DFT results

Ag3Cu3Sn2 in Pmm2, No. 25, +2.25% shear strain between [010] and [100] by PBE -> density of states within about 0.2 eV of the Fermi level 0.282 states/eV per atom, energy relative to the unstrained cell 1.103 meV/atom, shear stress 0.875 GPa
NaGaSeTe in R3m, No. 160, on the lattice of InGaSeTe by PBEsol -> density of states within about 0.2 eV of the Fermi level 0.714 states/eV per atom, mean Fermi velocity 2.448 10⁵ m/s
TaRuCoAl in P4mm by LDA -> density of states within about 0.2 eV of the Fermi level 0.565 states/eV per atom, mean Fermi velocity 3.370 10⁵ m/s
Ga2NAs in P3m1, No. 156, +2.4% biaxial strain in the (0001) plane, other dimensions held by r2SCAN -> density of states within about 0.2 eV of the Fermi level 0.123 states/eV per atom
B2 PdAl in Pm-3m, +1% biaxial strain in the (110) plane by rSCAN -> density of states within about 0.2 eV of the Fermi level 0.306 states/eV per atom, mean Fermi velocity 10.92 10⁵ m/s
WPtS4 in P-6m2, No. 187, +2% biaxial strain in the (0001) plane by PBE+D3(BJ) -> density of states within about 0.2 eV of the Fermi level 0.483 states/eV per atom, energy relative to the unstrained cell 8.081 meV/atom, mean in-plane stress, positive in tension 3.696 GPa
HfZrCu in I4mm by WC -> density of states within about 0.2 eV of the Fermi level 0.538 states/eV per atom, mean Fermi velocity 4.077 10⁵ m/s
C15 MgZn2 by WC -> density of states within about 0.2 eV of the Fermi level 0.236 states/eV per atom
hexagonal vanadium diboride by PBE -> density of states within about 0.2 eV of the Fermi level 0.415 states/eV per atom, mean Fermi velocity 4.828 10⁵ m/s
PdPb2 in I4/mcm, No. 140, at 1.5 GPa by PBEsol -> density of states within about 0.2 eV of the Fermi level 0.481 states/eV per atom, melting point 842.9 K [observed: PdPb2 (I4/mcm) at ambient pressure: melting point = 454 °C]
CoAu2Cu in C2/m, +1% biaxial strain in the (100) plane by RPBE -> density of states within about 0.2 eV of the Fermi level 0.964 states/eV per atom, mean Fermi velocity 2.696 10⁵ m/s, spin polarisation near the Fermi level -71.51 %, largest spin moment on one atom 1.871 μB, energy relative to the unstrained cell 2.146 meV/atom, mean in-plane stress, positive in tension 2.045 GPa
InAlB2Sb4 in Cm, No. 8, -1% biaxial strain in the (001) plane by PBE -> density of states within about 0.2 eV of the Fermi level 0.121 states/eV per atom
PdCoOSe in R3m, No. 160, +1.5% uniaxial strain along [0001] by PBEsol -> density of states within about 0.2 eV of the Fermi level 0.802 states/eV per atom, mean Fermi velocity 1.886 10⁵ m/s, energy relative to the unstrained cell 2.987 meV/atom, uniaxial stress, positive in tension 4.216 GPa
SrCu2As2 in P-3m1, No. 164, -2.4% biaxial strain in the (0001) plane by optB88-vdW -> density of states within about 0.2 eV of the Fermi level 0.552 states/eV per atom
HfTiN2 in C2/m, No. 12 by MS2 -> density of states within about 0.2 eV of the Fermi level 0.385 states/eV per atom
Pd in Fm-3m by AM05 -> density of states within about 0.2 eV of the Fermi level 2.147 states/eV per atom, mean Fermi velocity 2.981 10⁵ m/s, shear modulus (Hill average) 55.80 GPa, Young's modulus (Hill average) 153.6 GPa, elastic constant C11 250.2 GPa, elastic constant C12 186.2 GPa [observed: shear modulus = 43 GPa (polycrystal, coarse-grained, fully dense), Young's modulus = 117 GPa (99.5% purity), C11 = 222.13 GPa (single crystal, 293 K, ultrasonic), C12 = 176.1 GPa (fcc, 0 K)]
Ru2RhCo in P2/m, No. 10, +2.25% shear strain between [100] and [010] by LDA -> density of states within about 0.2 eV of the Fermi level 1.128 states/eV per atom, mean Fermi velocity 4.610 10⁵ m/s, energy relative to the unstrained cell 4.191 meV/atom, shear stress 4.810 GPa
Cr2Tl in I4/mmm, +1% uniaxial strain along [001] by LDA -> density of states within about 0.2 eV of the Fermi level 0.916 states/eV per atom, mean Fermi velocity 3.077 10⁵ m/s
SrCaFeNbO6 in F-43m by PW91 -> density of states within about 0.2 eV of the Fermi level 0.377 states/eV per atom, spin polarisation near the Fermi level -100 %, largest spin moment on one atom 0.917 μB
W3Mo3B2P2 in Amm2, No. 38, +1% biaxial strain in the (001) plane by LDA -> density of states within about 0.2 eV of the Fermi level 0.537 states/eV per atom, energy relative to the unstrained cell 3.401 meV/atom, mean in-plane stress, positive in tension 4.441 GPa
RuSi2 in Fm-3m, on the lattice of NiSi2 by r2SCAN -> density of states within about 0.2 eV of the Fermi level 0.580 states/eV per atom, mean Fermi velocity 6.660 10⁵ m/s
Ge2Ga2Te5 in Cm by r2SCAN -> density of states within about 0.2 eV of the Fermi level 0.260 states/eV per atom
W3PtSi5 in Imm2, No. 44 by PBE -> density of states within about 0.2 eV of the Fermi level 0.509 states/eV per atom
diiron silicide in P63/mmc, No. 194 by PBEsol -> density of states within about 0.2 eV of the Fermi level 0.966 states/eV per atom, spin polarisation near the Fermi level -40.63 %, largest spin moment on one atom 2.045 μB